Calculated properties

HfZrSe4 (space group R-3m) by DFT-PBE => mean density of states in a window of roughly ±0.2 eV centred on E_F 0.318 states/eV per atom
iron palladium (space group R-3m), (10-10) biaxial strain, ε_∥ = -3%, ε_⊥ = 0 by DFT-PBE => mean density of states in a window of roughly ±0.2 eV centred on E_F 0.867 states/eV per atom, ⟨v_F⟩ 3.837 10⁵ m/s, spin polarization around the Fermi energy -69.97 %, highest spin magnetic moment among all atomic sites 2.935 μ_B, ΔE vs. the undeformed cell 33.82 meV atom⁻¹, average of the two in-plane principal stresses (tension taken as positive) -14.02 GPa [observed: unstrained FePd (P4/mmm): ordered moment = 2.9 μB (for Fe, neutron diffraction)]